Computed values

Pt4CuAg in I-4m2 was studied in HSE06 (remark: doubtful: it includes the strain energy of another functional's geometry), where its mixing enthalpy with respect to Fd-3m Pt2Ag and Fd-3m Pt2Cu equals 3.504 meV atom⁻¹.